DFT results

NbB2 (niobium diboride) (P6/mmm), interstitial osmium (Os_{i}) diffusion | DFT-r2SCAN | Q_B(Os, TS) from Bader charge analysis -0.62 e | m_Os at the TS 0 Bohr magnetons | saddle-point relaxation volume 26.7 Å3 | minimum Os-B distance at the transition state 2.05 Å | minimum Os-Nb distance at the transition state 2.15 Å
Ti3SiC2 (titanium silicocarbide) (P6_3/mmc), interstitial osmium (Os_{i}) diffusion | DFT-r2SCAN | Q_B(Os, TS) from Bader charge analysis -2.17 e | m_Os at the TS 0 Bohr magnetons | saddle-point relaxation volume 15.5 Å3 | minimum Os-Si distance at the transition state 2.30 Å | minimum Os-Ti distance at the transition state 2.57 Å